Compound & Space group & Case & Theory & Mean transverse strain [%] \\
\hline
Pb4CdS3Se2 & I4/mmm & +2.4% uniaxial strain along [001] & HSE06 hybrid DFT & -0.108 \\